Computed values

r2SCAN gives Sr5Zn3 (P4/mmm) a phonon energy at which the cumulative resistivity at 77 K reaches 50% of its total of 9.0 meV.
r2SCAN gives Ca3Al2Si2 (Immm) a phonon energy at which the cumulative resistivity at 77 K reaches 50% of its total of 16 meV.
PBEsol + spin-orbit coupling predicts that Bi2InSe4 (R-3m) has a phonon energy at which the cumulative resistivity at 77 K reaches 50% of its total of 7.1 meV.
PBEsol + spin-orbit coupling predicts that Ru3Ta (#221) has a phonon energy at which the cumulative resistivity at 77 K reaches 50% of its total of 15 meV.
r2SCAN predicts that Rh7Mg4P6 (#229) has a phonon energy at which the cumulative resistivity at 77 K reaches 50% of its total of 16 meV.
r2SCAN predicts that VNbP (#62) has a phonon energy at which the cumulative resistivity at 77 K reaches 50% of its total of 19 meV.
r2SCAN predicts that La2Ni2In (P4/mbm) has a phonon energy at which the cumulative resistivity at 77 K reaches 50% of its total of 7.8 meV.
r2SCAN gives Al3Ir (#194) a phonon energy at which the cumulative resistivity at 77 K reaches 50% of its total of 12 meV.
PBEsol + spin-orbit coupling gives Hf6GaBi2 (P-62m) a phonon energy at which the cumulative resistivity at 77 K reaches 50% of its total of 11 meV.
r2SCAN predicts that hcp Os has a phonon energy at which the cumulative resistivity at 77 K reaches 50% of its total of 19 meV.
r2SCAN gives La2Mg4NiCu (Amm2) a phonon energy at which the cumulative resistivity at 77 K reaches 50% of its total of 9.2 meV.
r2SCAN predicts that LaNi2B2C (I4/mmm) has a phonon energy at which the cumulative resistivity at 77 K reaches 50% of its total of 17 meV.